First-principles data

the gas-phase dissociative ionization e⁻ + PbH → Pb⁺ + H + 2 e⁻; B2GP-PLYP-D3(BJ)//ωB97X-D3(BJ) (remark: not checked against measurements); thermodynamic threshold (T = 0 K) 8.81 eV
H loss from cyclic C(CH$_{2}$CH$_{3}$)CH$_{2}$CH$_{2}$CH$_{2}$CH* to cyclic C(CH$_{2}$CH$_{3}$)CH$_{2}$CH$_{2}$CHCH* and adsorbed H on Al-terminated RuAl(100); RPBE//rev-vdW-DF2 (remark: not checked against measurements); Δ$_{r}$E for separately adsorbed species 0.08 eV
indium gallium zinc oxide (ZnInGaO$_{4}$) [R3m], point defect Cr$_\text{Zn}$, ordered model, charge +2, 2 unpaired electrons; r²SCAN; Cr off-centering distance d$_{off}$ 0.12 angstrom
bare Cu(111), surface Cu atom (bonded to H and 9 Cu, and to Si of the adsorbate; 0.1 Å above the adsorbate-free surface's top heavy atom; one of 2 alike) beside intact adsorbed SiH2Cl2, coverage 1.14 per nm²; RPBE ΔSCF on r2SCAN+rVV10 geometries (remark: its lab check passed, but had no case like this); Cu 2p3/2 core-level binding energy (CLBE, Fermi-level reference, aligned to one measured peak) 933.42 eV; binding energy offset of the copper 2p3/2 photoemission peak from the substrate's own peak 0.61 eV
gaseous Rh(nbd)(C5H5), from the crystal with space group C2/c, 8 formula units per primitive cell, hypothetical packing copied from the Co analogue, an ordered model of a disordered crystal; rev-vdW-DF2; electric dipole moment 0.38 D; mean bond length ⟨d(Rh–C)⟩ 2.196 angstrom
(Zn, Zr)-codoped w-AlN with Zn on 25% and Zr on 25% of cation sites, stress-free, one quasi-random Al24Zn12Zr12N48 cell; PBEsol; static k value perpendicular to the c-axis at fixed strain 11.79; low-frequency dielectric constant for E ∥ c, clamped cell 19.66
Co_1 on Ir(111); PBEsol (remark: the same calculation in r2SCAN+rVV10 missed its lab check on metal adatoms); E$_{b}$ of the adatom relative to the free atom (negative = bound) -4.646 eV
Si-terminated TiSi(210) slab with SiH$_{2}$N(CH$_{3}$)$_{2}$ adsorbed (bulk axes b < c < a); rev-vdW-DF2; total net Bader charge summed over the adsorbate atoms -0.39 e; ΔΦ$_{ads}$ at an area of 0.97 nm² per adsorbate -0.82 eV; largest harmonic frequency of the adsorbed species 3017 cm-1